Compound & Case & Theory & Atomic volume [Å³ per atom] \\
\hline
chalcopyrite ZnSiSb2 & (100) plane strained biaxially by +0.5% & optB88-vdW & 28.5 \\